First-principles data

With r2SCAN, we obtain for an O atom (bonded to 3 Ga; 3.60 Å from the defect) at interstitial H (charge +1; as a hydroxyl; nearest metals Ga at 2.4 Å, Ga at 2.4 Å, Ga at 2.6 Å, Ga at 2.9 Å and Ga at 2.9 Å) in amorphous ternary oxide containing gallium and zinc in a mole ratio of 2 to 1 (remark: not checked against measurements; a learned potential made the glass; includes a lasting rearrangement of the glass; without the cell's charged background, about 0.2 eV higher per unit of positive charge; with the core hole its sign may differ) an O 1s binding energy shift in the initial-state approximation, relative to the O mean in the pristine film of 0.15 eV and an initial-state contribution to the O 1s binding energy shift, referenced to the same atom with no defect present of 0.08 eV.